crystal & space group & case & functional & remark & result \\
\hline
clean Co(0001) surface & - & C atom (in C2H5; bonded to 3 H and C, and to Co of the surface) of reacted EtI (split into C2H5 (on Co) and I (on Co)), 1.19 nm⁻² coverage & r2SCAN+rVV10 & other products may be lower & minimum C–H bond length 1.09 angstrom; longest C–H bond length 1.14 angstrom; length of the C–C bond 1.53 angstrom; C(adsorbate)-Co(surface) bond distance 2.35 angstrom; vertical position with respect to the top non-H surface atom prior to adsorption 2.5 angstrom \\
one chlorine atom introduced into the amorphous Ti$_{37}$Al$_{27}$C$_{36}$ structure & - & mean over sampled cells, zero-point vibrations neglected & RPBE on rescaled r2SCAN geometries & not checked against measurements; a site's energy may be too low, if the glass itself settled; a most stable site has a host atom moved to another place, and a lower one may have been missed; a learned potential made the glass & energy of solution per solute atom at the most favorable site with respect to gas-phase Cl$_{2}$ -0.18 eV \\
a 6-atom Pt cluster on Mo(110) & - & lowest flat-lying form & r2SCAN+rVV10 & - & shortest Pt-Pt distance in the cluster 2.71 angstrom; shortest bond length to surface Mo 2.51 angstrom; cluster net charge from Bader analysis -4.24 e; m$_{s}$ of the cluster (Hirshfeld, net) 0.0 μ_B; energy to detach the cluster from the support with its shape held frozen (positive if bound) 30.16 eV \\
MgO in the B1 (NaCl) phase & - & (111) film, +2% epitaxial strain, R-3m structure & DD-PBE0 on r2SCAN+rVV10 geometries & not checked against measurements & calculated band gap 7.6 eV \\
ZrAu4 & Pnma & r2SCAN structure, axes b < a < c & LAK & - & resistivity–mean free path product for transport along a, constant-λ approximation 24.9 ×10⁻¹⁶ Ω m²; b-axis ρ₀λ figure of merit in the constant-mean-free-path approximation 17.2 ×10⁻¹⁶ Ω m²; ρ₀λ product along c (constant mean free path approximation) 22.8 ×10⁻¹⁶ Ω m²; ρ·λ (constant-MFP model, with ρ taken as 3/Tr σ) 21.1 ×10⁻¹⁶ Ω m² \\
Ru(0001), with a quarter layer of O in hcp hollows (2×2) & - & Cl atom (bonded to Mo, and to 2 Ru of the surface) of intact adsorbed MoCl5, coverage 0.99 per nm² & RPBE ΔSCF on r2SCAN+rVV10 geometries & its lab check passed, but had no case like this; at best metastable, as a reacted form is lower & binding energy of the Cl 2p3/2 photoemission line (zero at the Fermi level, calibrated using one measured line) 198.77 eV \\
low-density a-InGaZnO$_{4}$ (ρ = 5.53 g/cm³) & - & O vacancy (charge +1; the missing O was bonded to 2 In and 1 Ga; nearest metals Ga at 1.9 Å, In at 1.9 Å, In at 2.5 Å, Zn at 3.2 Å and In at 3.5 Å) & LAK on r2SCAN geometries & not checked against measurements; a learned potential made the glass; this form is never the stable one in HSE06 & standard deviation σ of the entire In, Ga and H hyperfine pattern in ESR 96.7 mT; RMS field spread σ$_{B}$ of the whole In, Ga and H EPR hyperfine pattern about its center of gravity (largest single-nucleus contribution excluded) 42.1 mT; spin participation ratio (as a fraction of a cell of about 170 atoms) 0.055 \\
hcp Os bicrystal boundary of symmetric tilt type, GB plane (10-14), tilt axis [1-210] & - & - & r²SCAN & this method missed its lab check & grain boundary energy 2.233 J/m²; excess volume per unit interface area 0.27 angstrom \\
the gas-phase dissociative electron attachment e⁻ + CFCl2I → CCl2I + F⁻ & - & - & PBE0-D3(BJ)//ωB97X-D3(BJ) & not checked against measurements & thermodynamic threshold (T = 0 K) 1.02 eV \\
intermediate in the gas-phase ligand-exchange reaction ZnCl$_{2}$ + Al(CH$_{3}$)$_{3}$ → Zn(CH$_{3}$)Cl + Al(CH$_{3}$)$_{2}$Cl & - & singlet, with both the reactant and the product bonds & ωB97M-V//ωB97X-D3(BJ) & not checked against measurements & enthalpy at 298 K with respect to the infinitely separated reactants -94.7 kJ/mol \\
Ta(NMe2)5 adsorbed on bare NiAl(110) & - & intact molecule, surface coverage 1.08 nm^-2 & r2SCAN+rVV10 & this method missed its lab check & electronic adsorption energy ΔE$_{ads}$, exothermic negative -1.00 eV \\
interstitial H near the interface of Si3N4 on the polar faces of Al0.25Ga0.75N & - & 5.0 Å into the amorphous Si3N4 from interface 1, the metal face, (0001), of Al0.25Ga0.75N against Si3N4, bonded to 1 N at charge +1, bonded to 1 Si at charge -1 & TASK & one site in one model; shallow levels aren't counted; its depth differs with its charge & stable defect charge at E$_{F}$ − E$_{V}$ = 0, with E$_{V}$ that of Al$_{0.25}$Ga$_{0.75}$N 1 e; charge state with the lowest formation energy for E$_{F}$ at the CBM of Al$_{0.25}$Ga$_{0.75}$N -1 e \\
gas-phase dissociative electron attachment e⁻ + GeMe(NH2) → Ge(NH2) + CH3⁻ & - & - & B2GP-PLYP-D3(BJ)//ωB97X-D3(BJ) & not checked against measurements & thermodynamic threshold (T = 0 K) 2.75 eV \\
initially bare amorphous Al2O3, after adsorbing 14.4 HF per nm² & - & reaction HF(g) → HF(surface, split or whole), 1.11 nm² cell & RPBE//r2SCAN+rVV10 & not checked against measurements; a rebuilt layer, which a real surface needn't reach; one patch of a glass that a learned potential made; the slab may be too thin & mean energy change of the reaction on going from zero to this coverage -0.97 eV; ΔE$_{r}$ averaged over the coverage interval starting at 9.9 nm⁻² and ending at this coverage -0.69 eV \\
Cl-covered Si0.75Ge0.25(001)-2×1, strained to the lattice of Si (−1.0%) & - & reaction SiCl2(g) + Cl* → SiCl3* (insertion in a surface bond) at a surface Si atom, 2.36 nm² cell & ωB97M-V//r2SCAN+rVV10 & not checked against measurements; one random arrangement of the alloy & binding energy before reaction (negative if bound) -0.30 eV; reaction energy from separated reactants to product -1.50 eV \\
P-4m2 Si$_{3}$Ge with 2.5×10²⁰ Sb atoms/cm³ occupying 0.694% of the Si positions & - & ordered alloy, periodic array of neutral dopants, site beside 2 Si and 2 Ge, at the undoped r2SCAN lattice, site symmetry mm2, no spin-orbit coupling & TASK on r2SCAN geometries & not checked against measurements; another form is close in energy, and other methods may prefer it & energy of the conduction valley at 0.33 of the way from Γ to Z relative to the band edge (undoped host) 0.254 eV; change on doping in the energy of the conduction valley at 0.33 of the way from Γ to Z relative to the band edge 0.005 eV \\
substitutional Cl on the O site in amorphous In-Ga-O (In:Ga = 2:1) & - & charge +1, as a chloride ion, with Cl bonded to In at 2.41 Å, In at 2.50 Å, In at 2.56 Å, In at 2.94 Å & r²SCAN & a learned potential made the glass & highest harmonic wavenumber of the defect with the host atoms frozen 366 1/cm; Bader partial charge on that chlorine -0.65 e \\
Ni adatom on free-standing graphene with a F-passivated six-atom pore (one ring missing), one F on each of the 6 rim atoms & - & relaxed adsorption geometry & r2SCAN+rVV10 & this method missed its lab check & out-of-plane distance from the centre plane of the sheet 1.67 angstrom \\
reaction of Si(OH)F$_{2}$–OSiH$_{3}$ (model compound for SiO$_{2}$) with H$_{3}$PO$_{4}$ and the H$_{3}$O⁺ ion that cleaves the Si–O linkage in water & - & with 3 extra water molecules treated explicitly, 1 mol L⁻¹ preassembled etchant, via an associative pathway & LC-ωPBE-D3(BJ)/SMD//B3LYP-D4 & this method missed its lab check & ΔG of the reactant complex vs. separated reactants (25 °C) 18.3 kJ/mol; Gibbs free energy of the first transition state (Si-O bond formation) relative to the separated reactants at 25 °C 36.3 kJ/mol; Gibbs free energy of the first intermediate (adduct) relative to the separated reactants at 25 °C 25.0 kJ/mol; TS2 free energy referenced to the free reactants (H-transfer step, T = 25 °C) 48.9 kJ/mol; G(INT2, adduct) − G(separated reactants) at 25 °C 49.2 kJ/mol; ΔG(TS3, Si–O cleavage) vs. separated reactants at 25 °C 55.8 kJ/mol \\
a free-standing (001) film of 6 cation layers cut from polar orthorhombic (Pca21) Hf0.5Zr0.5O2 & - & polar axis c, Hf and Zr in alternate planes, 1×2 cell, with 2 × (OH⁻ added on the positive face and H⁺ added on the negative face), doped with 2 La for Hf and 1 O vacancy per 53 Å² cell, dopants in the outermost cation layer at the polarization's positive face & PBEsol on r2SCAN+rVV10 geometries & not checked against measurements; includes a lasting rearrangement of the host & solution energy (hexagonal La$_{2}$O$_{3}$ consumed, monoclinic HfO$_{2}$ formed) -0.724 eV per La \\
RuSi & Pm-3m, #221 & disorder due to antisite defects, LRO parameter 0.91, ordered = 1, random = 0, no phonons, orientation-averaged & LDA + Kubo-Greenwood on PBEsol geometries & not checked against measurements & residual electrical resistivity 107 micro-ohm cm \\
GaN & P63mc & wurtzite structure, in compression along [2-1-10], other stresses relaxed & r²SCAN & - & transverse strain ε_[0001] under an applied compressive strain of 0.8% 0.1 %; transverse strain ε_[0001] under an applied compressive strain of 2% 0.3 %; transverse strain ε_[0001] under an applied compressive strain of 4% 0.6 %; transverse strain ε_[0001] under an applied compressive strain of 6% 0.9 %; transverse strain ε_[0001] under an applied compressive strain of 8% 1.2 %; transverse strain ε_[0001] under an applied compressive strain of 10% 1.4 % \\
Ba/Ta co-doped tetragonal ZrO$_{2}$ (P42/nmc) with 3.12% Ba and 6.25% Ta on the cation sites & - & relaxed lattice parameters and positions (zero stress), one Zr$_{29}$Ta$_{2}$BaO$_{64}$ SQS, no configurational averaging & r2SCAN+rVV10 & not checked against measurements & shortest cell edge in the pseudocubic setting 5.100 angstrom; length of the middle pseudocubic axis 5.111 angstrom; length of the longest pseudocubic cell edge 5.250 angstrom \\
Lu-doped wurtzite GaN with Lu on 33.3% of cation sites & - & (0001) monodomain film, in-plane biaxial strain +3%, a single quasi-random Ga$_{32}$Lu$_{16}$N$_{48}$ configuration & r²SCAN & not checked against measurements & piezoelectric tensor component e$_{33}$ 2.45 C/m2; piezoelectric tensor component e$_{31}$ -0.43 C/m2; piezoelectric tensor component e$_{15}$ -0.09 C/m2; thin-film piezoelectric stress constant e31,f (clamped) -1.82 C/m2 \\